Simulation summary

interface between Ta0.6Si0.4O2.3 and In2AsP | r2SCAN with hybrid band edges (remark: a learned potential made the glass; this method failed its lab check) | electron barrier 2.544 eV | hole barrier 3.091 eV